Within r2SCAN+rVV10, BeSnSb₂ in I-42d is found to have a shortest Be–Sb bond length of 2.46 angstrom and a shortest Sn–Sb bond length of 2.82 angstrom.